Simulation summary

Interstitial antimony diffusion in ordered zinc-blende Si₀.₅Ge₀.₅ (1+ charge state) was studied in RPA+ on r2SCAN's orbitals (remark: In r2SCAN a form with the displaced host atom further from the guest, or the host further rearranged, lies up to 0.2 eV below the lowest compact form; In r2SCAN the search met a form with two or more host atoms on other elements' sites, 1.3 eV under the path's top), where its migration barrier (in all three dimensions) equals 0.99 eV.
Within hybrid DFT (HSE06), migration of the Ga_Al–V_Al pair in θ-aluminum(III) oxide in C2/m (3- charge state) is found to have a migration barrier (along [0 1 0]) of 2.67 eV and a top of the highest hop in which the guest moves of 2.67 eV.
Interstitial carbon diffusion in hexagonal boron nitride (neutral charge state, unpaired electrons: 2) was studied in DFT (r2SCAN) (remark: this method missed its lab check), where its migration barrier (within the (0 0 1) plane) equals 0.62 eV.
Within RPA+ on r2SCAN's orbitals, Sn migration by the interstitial mechanism in ZrO2 (monoclinic, charge +4) (remark: this method missed its lab check) is found to have a migration barrier (along [1 0 1]) of 2.36 eV.
Interstitial aluminum diffusion in ordered Ga₀.₈₇₅Al₀.₁₂₅As in F4̄3m (ion charge: 3, path: the easiest) was studied in HSE06 on a learned potential's paths, where its migration barrier equals 0.99 eV.
Within DFT (r2SCAN), migration of the Al_Mo–V_Mo pair in Mo (molybdenum) is found to have a migration barrier (in all three dimensions) of 1.58 eV, a top of the highest hop in which the guest moves of 0.77 eV, an activation energy of diffusion of 4.52 eV, a vacancy formation energy of 3.07 eV and a solute-vacancy binding energy (positive if they attract) of 0.12 eV.
Interstitial palladium diffusion in AlN (aluminium nitride) (neutral charge state) was studied in RPA+ on HSE06's orbitals (remark: this method missed its lab check), where its migration barrier (within the (0 0 1) plane) equals 1.18 eV.
Interstitial hydrogen diffusion in Ir (iridium) was studied in DFT (r2SCAN), where its migration barrier (in all three dimensions) equals 0.29 eV.
Interstitial hafnium diffusion in GaN (gallium mononitride) (4+ charge state) was studied in hybrid DFT (HSE06) (remark: In r2SCAN a form with the displaced host atom further from the guest, or the host further rearranged, lies up to 0.2 eV below the lowest compact form), where its migration barrier (within the (0 0 1) plane) equals 1.70 eV.
Within DFT (r2SCAN), interstitial vanadium diffusion in rhombohedral yttrium oxide fluoride in R3̄m (2+ charge state, unpaired electrons: 3) (remark: r2SCAN's barrier changed by +0.32 eV from the smaller supercell to the larger, so it may not be converged in the cell's size; In r2SCAN the search met a form with two or more host atoms on other elements' sites, 3.3 eV under the path's top) is found to have a migration barrier (in all three dimensions) of 3.92 eV.
Interstitial boron diffusion in wurtzite beryllium monoxide (1- charge state) was studied in RPA+ on HSE06's orbitals (remark: this method missed its lab check), where its migration barrier (within the (0 0 1) plane) equals 1.03 eV.
N migration by the vacancy mechanism in LaAlO3 (rhombohedral, on O's site, paired with a vacancy of O, charge +1) was studied in hybrid DFT (HSE06) (remark: this method missed its lab check), where its migration barrier (in all three dimensions) equals 1.21 eV.
Within hybrid DFT (HSE06), Ru migration by the interstitial mechanism in GaAs in F-43m (zinc-blende, charge 0, unpaired electrons: 2) (remark: The search reached its limit of time before it had tried every likely hop, so a lower path is likelier than usual) is found to have a migration barrier (in all three dimensions) of 0.92 eV.
Interstitial aluminum diffusion in ZnO (zinc monoxide) (3+ charge state) was studied in hybrid DFT (HSE06) (remark: In r2SCAN a form with the displaced host atom further from the guest, or the host further rearranged, lies up to 0.3 eV below the lowest compact form; this method missed its lab check), where its migration barrier (within the (0 0 1) plane) equals 1.65 eV.
Within CCSD(T) embedded in RPA+, interstitial iron diffusion in polar orthorhombic hafnium(IV) oxide (neutral charge state, unpaired electrons: 2) (remark: The program warned of embedding_open_shell_cut; this method missed its lab check) is found to have a migration barrier (along [0 0 1]) of 1.57 eV.
Interstitial lithium diffusion in VLiSi₂O₆ clinopyroxene in C2/c (ion charge: 1, path: the easiest) was studied in HSE06 on a learned potential's paths, where its migration barrier equals 0.59 eV.
Within RPA+ on r2SCAN's orbitals, Li migration by the interstitial mechanism in SiC (3C, charge +1) (remark: this method missed its lab check) is found to have a migration barrier (in all three dimensions) of 2.03 eV.
Within hybrid DFT (HSE06), interstitial hafnium diffusion in InP (indium monophosphide) (4+ charge state) is found to have a migration barrier (in all three dimensions) of 2.55 eV.
Interstitial oxygen diffusion in AlAs (aluminium arsenide) (2- charge state) was studied in CCSD(T) embedded in RPA+, where its migration barrier (in all three dimensions) equals 2.43 eV.
Within RPA+ on HSE06's orbitals, interstitial tin diffusion in ZnSe (zinc monoselenide) (neutral charge state) (remark: this method missed its lab check) is found to have a migration barrier (in all three dimensions) of 0.53 eV.
Migration of the Ta_Sn–V_Sn pair in rutile tin(IV) oxide in P4₂/mnm (3- charge state) was studied in DFT (r2SCAN), where its migration barrier (along [0 0 1]) equals 3.66 eV, its top of the highest hop in which the guest moves equals 3.35 eV and its upper bound on the migration barrier (in all three dimensions) equals 4.92 eV.
Interstitial nickel diffusion in β-gallium sesquioxide (2+ charge state, unpaired electrons: 2) was studied in RPA+ on r2SCAN's orbitals (remark: this method missed its lab check), where its migration barrier (along [0 1 0]) equals 0.50 eV.
Vacancy-mediated bismuth self-diffusion in tetragonal scheelite bismuth vanadium tetraoxide in I4₁/a (ion charge: 3, path: the easiest) was studied in HSE06 on a learned potential's paths, where its migration barrier equals 2.46 eV.
Cu migration by the interstitial mechanism in Y3Al5O12 (garnet, charge +2, unpaired electrons: 1) was studied in DFT (r2SCAN) (remark: this method missed its lab check), where its migration barrier (along [1 -1 -1]) equals 0.46 eV.
Within hybrid DFT (HSE06), interstitial germanium diffusion in MgO (magnesium monoxide) (neutral charge state) is found to have a migration barrier (within the (1 1 1) plane) of 0.34 eV.
Within RPA+ on r2SCAN's orbitals, interstitial molybdenum diffusion in Ge (germanium) (1+ charge state, unpaired electrons: 1) (remark: The search reached its limit of time before it had tried every likely hop, so a lower path is likelier than usual; The program warned of excitonic_instability at the lowest form or on the highest hop, so an electronic state may not be the lowest; If the spin changes on the way, to 3 unpaired electrons, the barrier in r2SCAN could be as low as 0.68 eV; If the spin changes on the way, to 5 unpaired electrons, the barrier in r2SCAN in the smaller cell could be as low as 0.83 eV; r2SCAN's gap at that k-point is only 0.41 eV in one structure, and the RPA is unsure at small gaps) is found to have a migration barrier (in all three dimensions) of 1.19 eV.
Within DFT (r2SCAN), migration of the W_Ti–V_Ti pair in anatase titanium(IV) oxide in I4₁/amd (2- charge state) is found to have a migration barrier (along [1 0 0]) of 2.70 eV, a top of the highest hop in which the guest moves of 2.20 eV and a upper bound on the migration barrier (in all three dimensions) of 3.59 eV.
Within CCSD(T) embedded in RPA+, Ar migration by the interstitial mechanism in Si (diamond-cubic, charge 0) is found to have a migration barrier (in all three dimensions) of 1.27 eV.
Within CCSD(T) embedded in RPA+, interstitial nickel diffusion in ordered zinc-blende In₀.₅Ga₀.₅As (neutral charge state) (remark: The program warned of gap_may_close; The region's orbitals weren't clearly set apart from the rest in both structures, so the two regions may not be alike) is found to have a migration barrier (in all three dimensions) of 0.62 eV.
Interstitial argon diffusion in bulk 2H-moly disulfide (neutral charge state) was studied in hybrid DFT (HSE06) (remark: r2SCAN's barrier changed by -0.35 eV from the smaller supercell to the larger, so it may not be converged in the cell's size; r2SCAN's value in the smaller cell, where this and the later corrections are taken, differs from the larger cell's by 0.34 eV; this method missed its lab check), where its migration barrier (within the (0 0 1) plane) equals 1.42 eV.
In migration by the interstitial mechanism in ZnS (zinc-blende, charge +1) was studied in RPA+ on HSE06's orbitals (remark: this method missed its lab check), where its migration barrier (in all three dimensions) equals 0.29 eV.
Within hybrid DFT (HSE06), interstitial nitrogen diffusion in GaP (gallium monophosphide) (neutral charge state, unpaired electrons: 1) is found to have a migration barrier (in all three dimensions) of 1.44 eV.